Simulation summary

- monoclinic La2PdSi2 in C2/m, #12: r2SCAN absorption of a small sphere in water (400 to 700 nm) 16 μm²/μm³, absorption of a small sphere in water (700 to 1350 nm) 5.7 μm²/μm³
- orthorhombic W5Mo in Cmmm, #65: r2SCAN (remark: metallic, and in good metals electrons carry most of the heat) bulk over shear modulus 2.01, longitudinal sound speed 5.42 km/s, transverse sound speed 2.96 km/s, mean sound speed 3.31 km/s, Debye temperature 392 K, minimum lattice thermal conductivity 1.0 W/(m K)
- hexagonal MgNb3S6 in P6_322, #182: r2SCAN (remark: metallic, and in good metals electrons carry most of the heat) electronic thermal conductivity by Wiedemann Franz at 300 K 9.2 W/(m K), bulk over shear modulus 1.51, longitudinal sound speed 5.71 km/s, transverse sound speed 3.39 km/s, mean sound speed 3.75 km/s, Debye temperature 419 K, minimum lattice thermal conductivity 0.98 W/(m K)
- orthorhombic Tl2VI2Br4 in Immm, #71: r2SCAN+U+rVV10 hole mass (along b) 0.75 m_e, hole mass (along a) 0.96 m_e, hole mass (along c) 1.6 m_e